Computed values

As measured, undoped Ga2O3 (α, corundum, R-3c) has a band gap of 5.1 eV. GGA-PBEsol gives a platinum substitutional on gallium (PtGa) in corundum-type Ga₂O₃ (substituted fraction x = 1/16) a computed max. energy gap near EF of 1.773 eV and a computed E_LUMO − E_HOMO of 0.000 eV.
SevenNet-0 (machine-learned potential) predicts that Pd3AuCu (C2/c) has an atomic volume of 15.3 Å^3/atom.
MEAM (force field) gives the (1 0 0) surface of TiV₅ (Cmmm) (t_film = 6.5 Å) an E_surf of 2.21 J/m².
r²SCAN predicts that the (112̄0) surface of AuCrTe₂ (R3̄m) (t_film = 3.9 Å) has a density of electronic states g(E) within roughly 0.2 eV on either side of the Fermi level of 0.304 states/eV per atom, an electron spin polarization in an energy window around EF of 100 % and a largest single-site spin moment (m_max) of 3.436 Bohr magnetons.
r²SCAN gives a lutetium substitutional on platinum (LuPt) in Cr3Si-type Nb₃Pt (substituted fraction x = 1/8) a unit cell dimension a of 5.200 angstrom, a doped-site bond distance d_avg, averaged over the 12 nearest neighbours of 2.962 angstrom and a volumetric strain based on volume per atom of 1.661 %.
SCAN predicts that Hg₂PoTe (P4/mmm) (remark: doubtful: it includes the strain energy of another functional's geometry) has an energy relative to the composition-weighted average of HgPo and HgTe in their Fm3̄m forms of 4.804 meV per atom.
HSE predicts that the (001) surface of AuAl (P4/nmm) (15.8 Å film) has an electron work function of 4.21 eV.
GGA-PBEsol gives a neutral missing silver atom (VAg) (5-fold site) in Ca₂MgAg₃Al₄ (P4̄m2) (30-atom simulation cell, with respect to the elemental phases) a ΔEf of 1.36 eV.
HSE predicts that SmTlSe2 (R-3m) has a total magnetic moment per atom of 1.30 μB/atom.
SevenNet-l3i5 (machine-learned potential) gives the (0001) surface of FeCo4 (R-3m) (12.0 Å film) an E_surf of 2.47 J/m².
r²SCAN predicts that a gold substitutional on molybdenum (AuMo) in WC-type MoC (substituted fraction x = 1/18) has a density of electronic states g(E) within roughly 0.4 eV on either side of the Fermi level of 0.273 states/eV per atom.
r²SCAN gives a nickel substitutional on zinc (NiZn) in LaZnC (C2/m) (substituted fraction x = 1/8) a density of electronic states g(E) within roughly 0.4 eV on either side of the Fermi level of 0.671 states/eV per atom.
GGA-PBEsol predicts that the (1 0 0) surface of LaIr₂SnSb (P4/nmm) (t_film = 4.4 Å) (remark: doubtful) has a density of electronic states g(E) within roughly 0.2 eV on either side of the Fermi level of 0.482 states/eV per atom.
PBEsol+DMFT gives NaLi2Lu3Rh3Sb3 (Imm2) a maximum PM-phase persistent d-shell moment of 0.000 Bohr magnetons and an instantaneous d-shell moment (maximum over sites) of 1.132 Bohr magnetons.
GGA-PBEsol predicts that substitutional yttrium (YPa) in Pa (I4/mmm) (substituted fraction x = 1/32) has an energy of substitution of 0.98 eV.
HSE predicts that P substituting for In in delafossite AgInO2 (R-3m) (1 in 7) (remark: doubtful: it includes the strain energy of another functional's geometry) has an energy of substitution of 1.54 eV.
LDA gives the (1 1 0) surface of Ir₄Co₅ (I4/mmm) (t_film = 11.0 Å) (remark: doubtful: it includes the strain energy of another functional's geometry) an E_surf of 3.42 J/m².
DD-RSH-CAM predicts that kutnahorite (CaMnC₂O₆) has a computed max. energy gap near EF of 8.499 eV, a computed E_LUMO − E_HOMO of 8.499 eV and a largest single-site spin moment (m_max) of 4.702 Bohr magnetons.
r²SCAN gives a calcium substitutional on strontium (CaSr) in Sr₂AgAuO₄ (C2/m) (substituted fraction x = 1/6) a unit cell dimension a of 7.199 angstrom, a unit-cell edge length b of 9.486 angstrom, a c lattice constant of 3.585 angstrom, a doped-site bond distance d_avg, averaged over the 6 nearest neighbours of 2.441 angstrom and a volumetric strain based on volume per atom of -2.059 %.
r²SCAN gives a neutral Al vacancy in Sr3AlO4H (I4/mcm) (36-atom cell) a mean outward relaxation of the nearest neighbours around the defect of 0.096 angstrom and a maximum host-atom displacement of 0.107 angstrom.
GGA-PBEsol gives Au₂AgAl (P4/mmm) a C33 of 151.8 GPa, a C44 of 59.81 GPa and a Hill-averaged Poisson ratio of 0.402.
SOGGA11 gives a fluorine substitutional on oxygen (FO) (site 3 of 3) in Ca₃Cu₂O₅ (Immm) (F doping level: 20%) a density of electronic states g(E) within roughly 0.4 eV on either side of the Fermi level of 0.191 states/eV per atom.
MACE-MPA-0 (machine-learned potential) gives NaGaSe₂ (I4̄2d) a compression modulus of 28 GPa.
r²SCAN predicts that a niobium substitutional on hafnium (NbHf) (site 2 of 2) in ordered Hf₀.₇₅Zr₀.₂₅O₂ (I4̄2m) (substituted fraction x = 1/12) has a unit cell dimension a of 5.067 angstrom, a c lattice constant of 10.41 angstrom, a doped-site bond distance d_avg, averaged over the 4 nearest neighbours of 2.003 angstrom and a volumetric strain based on volume per atom of -0.133 %.
GGA-PBEsol gives the (0 1 0) surface of La₆Ag₅Al (Cmmm) (t_film = 8.0 Å) an electron work function of 3.08 eV.
HISS gives a two-dimensional structure of In₂Te₃ (C2/m) (2 layers thick) an electron affinity of 3.93 eV.
r²SCAN gives the (0001) surface of CdO (P6₃/m) (t_film = 3.7 Å) an electron affinity of 4.31 eV.
r²SCAN+rVV10 predicts that Hf substituting for V in CoVO4 (C2/m) (1 in 6) (remark: doubtful: it includes the strain energy of another functional's geometry) has an energy of substitution of -0.31 eV.
GGA-PBEsol gives a neutral missing gallium atom (VGa) (site 4 of 5) in ordered BaIn₀.₅Ga₃.₅ (P4̄m2) (30-atom simulation cell, with respect to the elemental phases) (remark: doubtful) a ΔEf of 1.38 eV.
HSE predicts that Cr3B2 (P4/mbm) has a density of electronic states g(E) within roughly 0.4 eV on either side of the Fermi level of 0.498 states/eV per atom.
GGA-PBEsol gives a rhodium substitutional on lead (RhPb) in pyrite-type PbO₂ (substituted fraction x = 1/8) an energy of substitution of 0.77 eV.
rVV10 predicts that a two-dimensional structure of Zr₃S₂Se₄ (C2/m) (2 layers thick) (remark: doubtful) has an electron effective mass of 0.43 m₀.